Calculated properties

Q: What does r2SCAN+rVV10 give for beta-iron selenide (P4/nmm)?
A: The maximum magnetic moment on an individual atom is 3.05 μ_B, the saturation magnetization is 0.00 T and the E(lowest non-FM order) − E(FM) is -355 meV per magnetic atom.